PET-MAD-S 1.6 (machine-learned potential) gives Ti10TaNbSb4 (space group #121) a cell volume per atom of 18 A^3/atom.
PET-OMat-S (machine-learned potential) predicts that Ag2Ga4As2SeS3 (space group #5) has a bulk modulus B0 of 57 GPa.
HSEsol gives La2Pd3Zn4Al (space group #115) a mean density of states in a window of roughly ±0.4 eV centred on EF of 0.465 states/eV per atom.
PBEsol gives the neutral V_Ca defect (9-fold site) in Ca8Bi5S (space group #82) (supercell size: 28 atoms, reference: pure elements) (remark: doubtful: a reported test of magnetic order or of stability may not show what is said of it) an E_f of 2.4 eV.
r²SCAN+SOC predicts that the neutral Si_i defect in Zr2Pt3PdSi4 (space group #115) (40-site supercell) has a mean density of states in a window of roughly ±0.4 eV centred on EF of 0.389 states/eV per atom.
HSE06 gives the Pd_Pt defect in Nb7Pt (space group #166) (1/4 substitution) a substitutional energy of 1.1 eV.
BEEF-vdW gives the neutral V_Lu defect in LuAg4 (space group #12) (30-site supercell) a mean density of states in a window of roughly ±0.4 eV centred on EF of 0.352 states/eV per atom.
PET-MAD-S 1.6 (machine-learned potential) predicts that TiTa2Mo6 (space group #162) (remark: without LO-TO splitting) has a highest optical phonon frequency at Γ of 231 cm^-1.
PBEsol gives TiTa6Nb2 (space group P-3m1) a mean density of states in a window of roughly ±0.4 eV centred on EF of 1.376 states/eV per atom.
HLE17 gives a two-dimensional crystal of SnP2O6F2 (space group #147) (2 monolayers) an IP of 10.8 eV.
MACE-MPA-0 (machine-learned potential) predicts that the neutral Zn_i defect in Cd2HgZn3Se6 (space group #156) (supercell size: 36 atoms, reference: pure elements) has an E_f of 1.7 eV.
LDA gives CuSn2(111) (space group #225) (film 11.1 angstroms in thickness) a computed bandgap energy of 0.0 eV.
rVV10 predicts that a two-dimensional crystal of HfZrS3Se (space group #12) (2 monolayers) has an IP of 6.1 eV.
N12-SX predicts that the (10-10) surface of KN3 (space group R-3m) (10.7 Å film) has an IP of 4.5 eV.
PBEsol gives a (11-20)-oriented film of Sm2CN2O2 (~10 Å thick, outermost Sm replaced by Y) a ⟨dNN⟩ of 1.777 angstrom, a thickness excluding van der Waals radii of 7.524 angstrom and a shortest interatomic distance between a substituted site and the remainder of the film of 2.126 angstrom.
r2SCAN predicts that the neutral W_V defect in VW4CN4 (space group #156) (40-site supercell) (remark: doubtful: the cells may differ in a second way, such as a distortion that only some of them made, so their differences needn't come from the stated change) has a greatest distance moved by any host atom of 0.090 angstrom.
PBEsol+DMFT gives Co4Ni (space group #87) a largest long-lived d-shell local moment in the paramagnetic state of 0.775 μ_B, a maximum instantaneous local moment of a d shell of 1.612 μ_B and a m*/m_band of 2.225.
rVV10 predicts that CaMgAg5 (space group #119) (remark: doubtful: it includes the strain energy of another functional's geometry) has a ΔHf of -0.2 eV/atom.
HSEsol predicts that RbLiCl2(100) (space group #63) (film 4.1 angstroms in thickness) has a CBM depth below vacuum of 1.6 eV.
PBEsol predicts that SrRuOsO6(11-20) (space group #149) (film 7.9 angstroms in thickness) has an IP of 4.9 eV.
r²SCAN+SOC predicts that Ag9Ga2Sn16 (space group #8) (dopants on nearby sites) has a mean density of states in a window of roughly ±0.4 eV centred on EF of 0.376 states/eV per atom.
B3PW91 predicts that PbCaZnS3 (space group Cmcm) has a computed bandgap energy of 3.2 eV.
LDA predicts that Hf2ZrRhAu2Al3(010) (space group #38) (film 17.4 angstroms in thickness) has a mean density of states in a window of roughly ±0.2 eV centred on EF of 0.584 states/eV per atom.
HSE06 predicts that the In_Al defect in Ga2AlN2As (space group #44) (1/5 substitution) has a mean density of states in a window of roughly ±0.4 eV centred on EF of 0.048 states/eV per atom.
HSE06 predicts that KLi2LuSb2(11-20) (space group #164) (film 4.6 angstroms in thickness) has a computed bandgap energy of 1.5 eV.
r²SCAN+SOC gives YTaO4(110) (space group #31) (film 9.7 angstroms in thickness) (remark: doubtful: the cells may differ in a second way, such as a distortion that only some of them made, so their differences needn't come from the stated change) a surface energy per unit area of 0.6 J/m2.
rVV10 predicts that VSnS4 (space group #13) has a cell volume per atom of 21 A^3/atom.
PBEsol predicts that MgZrIrAl (space group #216) has a static k value of 37.
HISS predicts that PrAsTe (space group Pnma) has a largest local magnetic moment (spin contribution) of 1.997 μ_B.
r²SCAN+SOC gives Y5Au4Al (space group #123) a mean density of states in a window of roughly ±0.2 eV centred on EF of 0.497 states/eV per atom.
OFR2 predicts that Pb4Sn2Te5Se (space group #12) (remark: doubtful) has an electron effective mass of 0.14 m_e.
HSE06 gives NiPt(11-20) (space group #156) (film 6.7 angstroms in thickness) a mean density of states in a window of roughly ±0.2 eV centred on EF of 0.272 states/eV per atom, a degree of spin polarisation around EF of 17.87 % and a largest local magnetic moment (spin contribution) of 1.436 μ_B.